Calculated properties

formula & case & theory & Cr–ligand alcohol O bond length [Å] & length of the shortest bond between Cr and a carboxyl O of the ligand [Å] & d$_{max}$(Cr–O_carboxyl) [Å] & d(Cr–OH) [Å] & shortest chromium–water bond length [Å] & longest Cr–O(aqua) distance [Å] \\
\hline
aqueous [Cr(C6H5O7)(OH)(H2O)2]⁻ & octahedral, quartet, ligand bound by 1 alcohol O and 2 carboxyl O, protonated at carboxyl O; ligand, in any protonation state: citrate & B3LYP-D4/C-PCM with no outer waters & 1.918 & 1.976 & 2.008 & 1.906 & 2.083 & 2.094 \\